First-principles data

Within DFT-r2SCAN, Ag<sub>2</sub>RhCa<sub>8</sub> [C2/m, monoclinic] is found to have an average Bader charge of Ca of 1.00 e, an average Bader charge of Rh of -2.87 e and an average Bader charge of Ag of -2.40 e.
Within r²SCAN+U, RuNi<sub>2</sub>Sr<sub>6</sub>O<sub>12</sub> [C2/m, monoclinic] is found to have an average Bader charge of Sr of 1.60 e, an average Bader charge of Ni of 1.47 e, an average Bader charge of Ru of 2.13 e and an average Bader charge of O of -1.22 e.
Within r²SCAN+U, double perovskite Ti<sub>2</sub>MnCaO<sub>6</sub> [P4<sub>2</sub>mc, tetragonal] is found to have an average Bader charge of Ca of 1.60 e, an average Bader charge of Mn of 1.55 e, an average Bader charge of Ti of 2.37 e and an average Bader charge of O of -1.32 e.
Within r²SCAN+rVV10, GaC5NH5I3 [P-1] is found to have an average Bader charge of N of -1.40 e, an average Bader charge of H of 0.10 e, an average Bader charge of Ga of 1.21 e, an average Bader charge of C of 0.20 e and an average Bader charge of I of -0.43 e.
NbBaO<sub>2</sub>N [P4/mmm, tetragonal] was studied in DFT-r2SCAN, where its average Bader charge of Ba equals 1.54 e, its average Bader charge of Nb equals 2.66 e, its average Bader charge of O equals -1.32 e and its average Bader charge of N equals -1.57 e.
RbHTeOF4 [C2/c] was studied in DFT-r2SCAN, where its average Bader charge of Rb equals 0.93 e, its average Bader charge of H equals 0.65 e, its average Bader charge of Te equals 2.68 e, its average Bader charge of O equals -1.22 e and its average Bader charge of F equals -0.76 e.
Within DFT-r2SCAN, Rh<sub>3</sub>Ni<sub>4</sub> [I4/mmm, tetragonal] is found to have an average Bader charge of Ni of 0.09 e and an average Bader charge of Rh of -0.12 e.
Within r²SCAN+rVV10, C<sub>4</sub>H<sub>7</sub>N<sub>8</sub>NaO<sub>3</sub> [P-1, triclinic] is found to have an average Bader charge of Na of 0.89 e, an average Bader charge of C of 0.90 e, an average Bader charge of O of -1.26 e, an average Bader charge of N of -0.59 e and an average Bader charge of H of 0.57 e.
Within DFT-r2SCAN, CrV<sub>14</sub>Ti [Cmmm, orthorhombic] is found to have an average Bader charge of Ti of 0.82 e, an average Bader charge of V of -0.01 e and an average Bader charge of Cr of -0.68 e.
Ga<sub>6</sub>PtRh<sub>5</sub> [Immm, orthorhombic] was studied in DFT-r2SCAN, where its average Bader charge of Rh equals -0.64 e, its average Bader charge of Pt equals -0.94 e and its average Bader charge of Ga equals 0.69 e.
Within DFT-r2SCAN, Ir<sub>12</sub>CrTi<sub>3</sub> [P4/mmm, tetragonal] is found to have an average Bader charge of Ti of 1.64 e, an average Bader charge of Cr of 1.15 e and an average Bader charge of Ir of -0.51 e.
Within DFT-r2SCAN, Ru2Sn13 [P-1] is found to have an average Bader charge of Ru of -0.78 e and an average Bader charge of Sn of 0.12 e.
Pt<sub>5</sub>Pd<sub>2</sub>La<sub>2</sub>Sb [P4/mbm, tetragonal] was studied in DFT-r2SCAN, where its average Bader charge of La equals 1.67 e, its average Bader charge of Pd equals -0.25 e, its average Bader charge of Pt equals -0.64 e and its average Bader charge of Sb equals 0.36 e.
Within DFT-r2SCAN, CuAu6Sn [C2/m] is found to have an average Bader charge of Cu of 0.30 e, an average Bader charge of Au of -0.18 e and an average Bader charge of Sn of 0.77 e.
Within DFT-r2SCAN, Zr<sub>2</sub>Hf [P-62m, hexagonal] is found to have an average Bader charge of Hf of -0.43 e and an average Bader charge of Zr of 0.24 e.
Zn<sub>3</sub>Pd<sub>4</sub>Si [I4/mmm, tetragonal] was studied in DFT-r2SCAN, where its average Bader charge of Pd equals -0.52 e, its average Bader charge of Zn equals 0.50 e and its average Bader charge of Si equals 0.57 e.
Within DFT-r2SCAN, Zn<sub>2</sub>PtHf [F-43m, cubic] is found to have an average Bader charge of Hf of 1.66 e, an average Bader charge of Pt of -1.74 e and an average Bader charge of Zn of 0.04 e.
C<sub>10</sub>H<sub>8</sub>O<sub>5</sub> [P-1, triclinic] was studied in r²SCAN+rVV10, where its average Bader charge of C equals 0.31 e, its average Bader charge of H equals 0.40 e and its average Bader charge of O equals -1.25 e.
Within DFT-r2SCAN, Ni<sub>6</sub>CoV<sub>2</sub> [Fmmm, orthorhombic] is found to have an average Bader charge of V of 1.06 e, an average Bader charge of Co of -0.23 e and an average Bader charge of Ni of -0.32 e.
Fe<sub>2</sub>La<sub>2</sub>P<sub>2</sub>N [C2/m, monoclinic] was studied in DFT-r2SCAN, where its average Bader charge of La equals 1.58 e, its average Bader charge of Fe equals 0.58 e, its average Bader charge of P equals -1.35 e and its average Bader charge of N equals -1.60 e.
LaYb<sub>4</sub>O<sub>10</sub>B<sub>3</sub> [Cm, monoclinic] was studied in DFT-r2SCAN, where its average Bader charge of La equals 2.10 e, its average Bader charge of Yb equals 1.67 e, its average Bader charge of B equals 2.38 e and its average Bader charge of O equals -1.60 e.
C<sub>12</sub>H<sub>8</sub>Br<sub>2</sub>N<sub>2</sub>O<sub>2</sub> [P2<sub>1</sub>/c, monoclinic] was studied in r²SCAN+rVV10, where its average Bader charge of C equals 0.05 e, its average Bader charge of H equals 0.10 e, its average Bader charge of O equals -0.55 e, its average Bader charge of N equals -0.03 e and its average Bader charge of Br equals -0.09 e.
AlZnMgLa [F-43m, cubic] was studied in DFT-r2SCAN, where its average Bader charge of La equals 1.05 e, its average Bader charge of Mg equals 1.46 e, its average Bader charge of Zn equals -1.04 e and its average Bader charge of Al equals -1.47 e.
Pd2NbIn [P4/mmm] was studied in DFT-r2SCAN, where its average Bader charge of Pd equals -0.77 e, its average Bader charge of Nb equals 1.03 e and its average Bader charge of In equals 0.51 e.
Within DFT-r2SCAN, AuPd<sub>4</sub>La [Cmmm, orthorhombic] is found to have an average Bader charge of La of 1.74 e, an average Bader charge of Pd of -0.32 e and an average Bader charge of Au of -0.48 e.
Within DFT-r2SCAN, Co3Zn2Ga2 [R-3m] is found to have an average Bader charge of Co of -0.28 e, an average Bader charge of Zn of 0.18 e and an average Bader charge of Ga of 0.24 e.
Ti<sub>3</sub>InSe<sub>6</sub> [R-3, rhombohedral] was studied in r²SCAN+rVV10, where its average Bader charge of In equals 0.75 e, its average Bader charge of Ti equals 1.68 e and its average Bader charge of Se equals -0.97 e.
Within r²SCAN+rVV10, CsGaSnTe3 [Cmcm] is found to have an average Bader charge of Cs of 0.77 e, an average Bader charge of Ga of 0.64 e, an average Bader charge of Sn of 0.75 e and an average Bader charge of Te of -0.72 e.
Within r²SCAN+rVV10, CsTe<sub>4</sub>Se<sub>2</sub> [P1, triclinic] is found to have an average Bader charge of Cs of 0.79 e, an average Bader charge of Te of 0.08 e and an average Bader charge of Se of -0.55 e.
C<sub>10</sub>H<sub>6</sub>Cl<sub>6</sub>HgN<sub>2</sub> [P-4b2, tetragonal] was studied in r²SCAN+rVV10, where its average Bader charge of Hg equals 0.98 e, its average Bader charge of C equals 0.28 e, its average Bader charge of N equals -1.29 e, its average Bader charge of H equals 0.14 e and its average Bader charge of Cl equals -0.34 e.
Within DFT-r2SCAN, Sc2MgRh2 [Immm] is found to have an average Bader charge of Sc of 1.53 e, an average Bader charge of Mg of 1.46 e and an average Bader charge of Rh of -2.26 e.
Y2W2Ge2C [C2/m] was studied in DFT-r2SCAN, where its average Bader charge of Y equals 1.72 e, its average Bader charge of W equals 0.30 e, its average Bader charge of Ge equals -1.11 e and its average Bader charge of C equals -1.82 e.